Calculated properties

crystal & symmetry & case & theory & remark & result \\
\hline
Ir$_2$Ni(010) slab & Immm & 12.9 Å film & LDA (VWN) & - & density of states within about 0.2 eV of the Fermi level 1.287 states/eV per atom \\
IrIn(010) slab & C2/m & 8.9 Å film & DFT (r2SCAN) & - & density of states within about 0.2 eV of the Fermi level 0.676 states/eV per atom \\
Ca4Zn3In & I4/mmm & (100) surface, 10.4 Å film & DFT-PBEsol & doubtful & density of states within about 0.2 eV of the Fermi level 0.610 states/eV per atom \\
Hf$_3$Ti$_2$In & - & film with its surfaces parallel to the (010) planes, about 13 Å thick ({110} on the underlying tetragonal axes), with Zr for the outermost Ti & DFT (r2SCAN) & - & density of states within about 0.2 eV of the Fermi level 0.891 states/eV per atom; spin polarisation near the Fermi level 6.41 %; largest spin moment on one atom 0.250 μB \\
WMo$_2$Ge$_6$(010) slab & Immm & 4.1 Å film & hybrid DFT (HSE06) & - & density of states within about 0.2 eV of the Fermi level 0.812 states/eV per atom \\
LaY$_2$In(100) slab & I$\bar{4}$m2 & 9.5 Å film & hybrid DFT (HSE06) & - & density of states within about 0.2 eV of the Fermi level 1.064 states/eV per atom \\
SrCuZn3 & Cmcm & (100) surface, 12.0 Å film & hybrid DFT (HSE06) & - & density of states within about 0.2 eV of the Fermi level 0.522 states/eV per atom \\
AgSnCrSe3 & Cmcm & (010) surface, 14.4 Å film & DFT-PBEsol & - & density of states within about 0.2 eV of the Fermi level 0.215 states/eV per atom; spin polarisation near the Fermi level 92.21 %; largest spin moment on one atom 2.901 μB \\
Hf$_2$C(11$\bar{2}$0) slab & R$\bar{3}$m & 6.5 Å film & WC & doubtful: the average over energy may be far from the value at the Fermi level itself, and can even change the other way & density of states within about 0.2 eV of the Fermi level 0.897 states/eV per atom \\
Pt$_2$NiAg(11$\bar{2}$0) slab & R$\bar{3}$m & 8.2 Å film & HISS & - & density of states within about 0.2 eV of the Fermi level 0.220 states/eV per atom; spin polarisation near the Fermi level -34.77 %; largest spin moment on one atom 1.521 μB \\
TaMo5 & P-3m1 & (11-20) surface, 8.9 Å film & DFT (r2SCAN) & doubtful & density of states within about 0.2 eV of the Fermi level 0.686 states/eV per atom \\
MgLa2 & Cmcm & (001) surface, 5.7 Å film & HSE12s & doubtful: the cells may differ in a second way, such as a distortion that only some of them made, so their differences needn't come from the stated change & density of states within about 0.2 eV of the Fermi level 1.108 states/eV per atom \\
Ta$_5$Mo$_2$ & - & film with its surfaces parallel to the (0001) planes, about 13 Å thick ({111} on the underlying cubic axes) & DFT (r2SCAN) & - & density of states within about 0.2 eV of the Fermi level 1.107 states/eV per atom \\
LaYAgZn & P4mm & - & HISS+SOC & - & density of states within about 0.2 eV of the Fermi level 0.666 states/eV per atom; mean Fermi velocity 3.619 10⁵ m/s \\
BaAsF(001) slab & Cmcm & 8.7 Å film & optPBE-vdW & doubtful & density of states within about 0.2 eV of the Fermi level 0.299 states/eV per atom \\
Zr$_8$Sn & - & film with its surfaces parallel to the (110) planes, about 14 Å thick ({100} on the underlying cubic axes), with Ti for the outermost Zr & hybrid DFT (HSE06) & - & density of states within about 0.2 eV of the Fermi level 0.600 states/eV per atom; spin polarisation near the Fermi level 11.43 %; largest spin moment on one atom 1.574 μB \\